DFT results

Formula; Symmetry; System; Method; Remark; Hole trapping cross-section at 300 K, direct multiphonon mechanism, trap charge -1 before capture [cm²]
monoclinic hafnium dioxide; #14; Sr_Hf defect, total spin moment of 0 μB in the 0 charge state and 1 μB in the -1 charge state, with a metastable structure in the -1 charge state; DD-r2SCAN + one-dimensional multiphonon theory with HSE06 coupling; "one charge is never the lowest (negative U); the carrier changes its orbital on the way; one vibration describes it poorly; the host also self-traps holes; from an extrapolated curve; other routes probably dominate; such values missed their lab check badly, and real capture can be far faster"; 2.1e-24